{"compound": "Y2ScFeGe3", "space_group": "C2/m", "method": "DFT (r2SCAN)", "heat of formation [eV atom⁻¹]": -0.76}
{"compound": "SrAgTeF", "space_group": "P4/nmm", "method": "r²SCAN+rVV10", "heat of formation [eV atom⁻¹]": -2.17}
{"compound": "monoclinic magnesium beryllium telluride (MgBe2Te3)", "space_group": "Cc, monoclinic", "method": "r²SCAN+rVV10", "heat of formation [eV atom⁻¹]": -0.61}
{"compound": "RhB", "space_group": "P63/mmc", "method": "DFT (r2SCAN)", "heat of formation [eV atom⁻¹]": -0.43}
{"compound": "tetragonal ordered Sr0.5Ca0.5O2", "space_group": "P4/mmm, tetragonal", "method": "DFT (r2SCAN)", "heat of formation [eV atom⁻¹]": -2.06}
{"compound": "tetragonal magnesium indium tin nitride (MgIn2SnN4)", "space_group": "I-42m, tetragonal", "method": "DFT (r2SCAN)", "heat of formation [eV atom⁻¹]": -0.28}
{"compound": "zirconium carbosulfide MAX phase", "method": "DFT (r2SCAN)", "heat of formation [eV atom⁻¹]": -1.55}
{"compound": "NdRh3B2", "space_group": "P6/mmm", "method": "DFT (r2SCAN)", "heat of formation [eV atom⁻¹]": -0.72}